r²SCAN run on tetragonal Ga₂CoNb₅(1 1 0) slab (I4/mcm) finished: E_surf = 2.2 J m⁻²